Crystal	Case	Method	Remark	Result
reaction Co(CH3CH(CH2)CH3)(tmeda)Cl* → Co(CH3C(CH2)CH3)(tmeda)Cl* + H* on Al/Co-terminated CoAl(110)	tmeda: tetramethylethylenediamine	r2SCAN+rVV10//rev-vdW-DF2	this method puts whole depositions too far uphill; a bond is so stretched that an adsorbate may be little more than its pieces; the energy of spin polarization is rev-vdW-DF2's; the slab's lower magnetic state isn't used	ΔE of reaction with adsorbates at infinite separation -0.35 eV
reaction AlH2(hfac)* → AlH2* + hfac* on Al/Cu-terminated θ-CuAl2(101)	hfac: hexafluoroacetylacetonate	RPBE//rev-vdW-DF2	this method puts whole depositions too far uphill; the surface itself rearranges	ΔE of reaction with adsorbates at infinite separation 0.95 eV
HCHO(ads) → HCO(ads) + H(ads) on Si-terminated Mo5Si3(110)	-	RPBE//rev-vdW-DF2	not checked against measurements	ΔE of reaction with adsorbates at infinite separation 0.25 eV
GaN(11-20) (clean surface)	reaction Si2H6(g) → SiH3* + SiH3* (dissociative adsorption; SiH3 goes to the N atom and SiH3 to the Ga atom) at two bonded surface atoms (bare Ga and bare N), periodic cell with a 1.14 nm² cross section	HSE06-D3(BJ)//r2SCAN+rVV10	not checked against measurements	reaction energy relative to the separated reactants -2.50 eV
CNH2(ads) → CNH(ads) + H(ads) on Al-terminated Ni2Al3(10-11)	-	RPBE//rev-vdW-DF2	not checked against measurements	ΔE of reaction with adsorbates at infinite separation 0.09 eV
the reaction Ru(Me-amd)2(CO)2* → Ru(CH3NC(CH3)NCH2)(Me-amd)(CO)2* + H* on Ru/Si-terminated CsCl-type RuSi(110)	Me-amd: N,N'-dimethylacetamidinate	optB88-vdW//rev-vdW-DF2	this method puts whole depositions too far uphill	ΔE of reaction with adsorbates at infinite separation -1.35 eV
HCO* dissociation to CO* + H* on the RuAl(110) surface exposing both Al and Ru	-	r2SCAN+rVV10//rev-vdW-DF2	not checked against measurements; the slab's lower magnetic state isn't used	ΔE of reaction with adsorbates at infinite separation -0.91 eV
reaction ZrCpCl3* + H* → ZrCl3* + CpH* on Si-terminated ZrSi2(021) (axes c < a < b)	-	optB88-vdW//rev-vdW-DF2	this method puts whole depositions too far uphill	ΔE of reaction with adsorbates at infinite separation 0.20 eV
CH3OH* → CH3O* + H* on Ru(10-15) with 1.2 chd per nm²	1.69 nm² cell, chd: 1,3-cyclohexadiene	rev-vdW-DF2	not checked against measurements	ΔE of reaction with adsorbates at infinite separation -0.90 eV
the reaction SiH3Cl* → SiH2Cl* + H* on Ni/Si-terminated NiSi(111) precovered with 8.6 CO per nm²	1.16 nm² cell	optB88-vdW//rev-vdW-DF2	not checked against measurements; the surface itself rearranges; the layer rearranges into a higher form than its reference, and a lower one may exist	ΔE of reaction with adsorbates at infinite separation -0.22 eV
the reaction SiBr2* → SiBr* + Br* on Si-terminated NbSi2(10-12) precovered with 15.6 Si per nm²	1.53 nm² cell	r2SCAN+rVV10//rev-vdW-DF2	not checked against measurements; the surface itself rearranges; an adsorbed state may be short-lived; the layer rearranges into a lower form than its reference; the layer has a lower arrangement that the search missed; the layer is metastable	ΔE of reaction with adsorbates at infinite separation -0.45 eV
Rh(111) with 1.0 F/nm² on the terrace	etch step *RhF3 + *F → RhF4(g) (the Rh is an adatom, and takes F from the terrace), lateral cell area of 0.99 nm²	r2SCAN+rVV10	not checked against measurements; r2SCAN+rVV10's magnetism here may be an artefact; the initial surface has a lower form	reaction energy to the adsorbed products, before desorption -0.32 eV; reaction energy to the adsorbed product in its most stable configuration found -0.55 eV
BPSG with an atomic ratio B:P:Si = 3:2:14 (modeled as Si28B6P4O75)	reaction P-O + HCl → P-Cl + H-O of one molecule with one P-O bond, site-averaged over 3 representative bonds	PBE0-D3(BJ) on r2SCAN+rVV10 geometries	the same calculation in r2SCAN+rVV10 missed its lab check on reaction energies; the glass is a bond-switching model	energy of the product minus that of the free molecule plus the empty glass 0.61 eV
Na2Si2O5 in non-crystalline form	reaction Na-O + HF → Na-F + H-O of one molecule with one Na-O bond, for one 2.55 Å bond chosen for a low-energy transition state, attacked Na bonded to 5 O, leaving O bonded to 1 Si and 3 Na at 84°, 89° and 161° to that bond	PBE0-D3(BJ) on r2SCAN+rVV10 geometries	the same calculation in r2SCAN+rVV10 missed its lab check on reaction energies; a learned potential made the glass; other bonds change too; the search is unsure in glasses with a metal; the molecule falls apart with no barrier; the attacked bond doesn't fully break	energy of the product minus that of the free molecule plus the empty glass -1.72 eV
Ge(111):H with one H per top Ge	etch step (*Ge)SiF3 + F(g) → *Ge• + SiF4(g) (F• breaking the last Si-Ge back bond, from the Si side), lateral cell area of 1.25 nm²	rev-vdW-DF2//r2SCAN+rVV10	not checked against measurements; its electronic state is in doubt	ΔE_rxn (separated reactants → separated products) -4.42 eV; reaction energy with products still adsorbed, relative to the separated reactants -4.57 eV; desorption energy of the volatile product 0.15 eV
reaction Ni(iPr-dad)2* → Ni(iPr-dad)* + iPr-dad* on Al-terminated NiAl(100)	iPr-dad: 1,4-diisopropyl-1,4-diazabutadiene	optB88-vdW//rev-vdW-DF2	this method puts whole depositions too far uphill	ΔE of reaction with adsorbates at infinite separation -4.62 eV
the reaction Ta(CH3O)(NH2)* → Ta(CH3O)* + NH2* on N-terminated ε-TaN(10-11)	-	optB88-vdW//rev-vdW-DF2	this method puts whole depositions too far uphill	ΔE of reaction with adsorbates at infinite separation -0.15 eV
the reaction CH2CHC* → CHCHC* + H* on Si/Ti-terminated Ti5Si3(0001)	-	RPBE//rev-vdW-DF2	not checked against measurements; the program warned about an electronic state	ΔE of reaction with adsorbates at infinite separation -1.19 eV
hydroxylated wurtzite ZnO(0001) surface with a bridging OH density of 5.6 nm⁻²	reaction OH* + EtOH → OEt* + H2O (surface group's replacement), 1.08 nm² slab cell	r2SCAN+rVV10	not checked against measurements; the polar slab has an unscreened field	reaction energy for the lowest-energy site found, between separated reactants and separated products -0.20 eV
surface reaction AlH2* + CuCl* → AlH2Cl* + Cu* on an Al/Cu-terminated η2-CuAl(001) slab in the b < c < a axis setting	-	rev-vdW-DF2	this method puts whole depositions too far uphill	ΔE of reaction with adsorbates at infinite separation 0.20 eV
the reaction HCOOH* → HCOO* + H* on Ir(211) precovered with 9.1 CO per nm²	1.09 nm² cell	r2SCAN+rVV10//rev-vdW-DF2	not checked against measurements	ΔE of reaction with adsorbates at infinite separation -0.70 eV
Si(100)-(2×1), with one F on each dimer atom	etch step (*Si)GeF3 → *SiF + GeF2(g) (GeF2 leaving; once the site has reacted with 2 F2; Ge in place of the reacting Si atom), 1.18 nm² cell	HSE06-D3(BJ)//r2SCAN+rVV10	r2SCAN+rVV10 missed its lab check on desorption	reaction energy to the separated products 0.53 eV
InGaZnO4 in non-crystalline form	reaction In-O + NH3 → In-NH2 + H-O of one molecule with one In-O bond, typical In–O bond of 2.13 Å, with 5 O around the attacked In and 1 Ga, 2 Zn and 1 In on the leaving O, at angles of 110°, 114° and 116° to the bond	rev-vdW-DF2 on r2SCAN+rVV10 geometries	the same calculation in r2SCAN+rVV10 missed its lab check on reaction energies; a learned potential made the glass; other bonds change too; the search is unsure in glasses with a metal	energy of the product minus that of the free molecule plus the empty glass 1.64 eV
CH2C(CH)CH2(ads) → CH2CCH(ads) + CH2(ads) on mixed-terminated (Hf/N) HfN(100)	-	r2SCAN+rVV10//rev-vdW-DF2	not checked against measurements	ΔE of reaction with adsorbates at infinite separation 0.79 eV